{"compound": "clinopyroxene zinc metasilicate", "space_group": "C2/c", "system": "P_{Si} center", "method": "r2SCAN with HSE06 band edges", "(+1/0) charge transition level above the VBM [eV]": 5.20, "(+1/0) charge transition level below the CBM [eV]": 0.34}
{"compound": "cubic ordered Cd0.875Zn0.125Te", "space_group": "F-43m", "system": "H_{i} center", "method": "HSE06", "(+1/−1) charge transition level above the VBM [eV]": 1.19, "(+1/−1) charge transition level below the CBM [eV]": 0.41}
{"compound": "MgCd3S4", "space_group": "P-43m", "system": "Li on Mg's site, in the growth that favours it most", "method": "r2SCAN+rVV10 with HSE06 band edges", "defect formation energy of the +1 charge state for EF at the valence band edge [eV]": 0.87, "defect formation energy of the 0 charge state for EF at the valence band edge [eV]": 1.20, "defect formation energy of the -1 charge state for EF at the valence band edge [eV]": 1.70}
{"compound": "TmRh3C", "space_group": "Pm-3m", "system": "neutral C vacancy, C-rich", "method": "r2SCAN", "energy of formation with atoms fixed at their unrelaxed positions [eV]": -0.45, "net magnetic moment change without the 4f contribution [μB]": 0.0}
{"compound": "triclinic CsSbH2Cl8", "space_group": "P-1", "system": "V_{H} center, reservoirs: phases into which the host would decompose", "method": "r2SCAN+rVV10 with HSE06 band edges", "formation energy with the Fermi level at midgap [eV]": 1.47}
{"compound": "CsCl-type IrGa", "space_group": "Pm-3m", "system": "neutral Ga vacancy, Ga-rich", "method": "r2SCAN", "energy of formation with atoms fixed at their unrelaxed positions [eV]": 0.43, "ΔM_net [μB]": 0.0}
{"compound": "rhombohedral Sr2Zr7O16", "space_group": "R-3", "system": "(11-23)-oriented surface, top layer 2 O, then 3 O", "method": "r2SCAN", "outward relaxation of surface O atoms relative to the slab center [Å]": 0.04}
{"compound": "cubic Ti6Rh7Al16", "space_group": "Fm-3m", "system": "(100)-oriented surface, top layer 4 Al, then Ti", "method": "r2SCAN", "work function Φ [eV]": 4.20}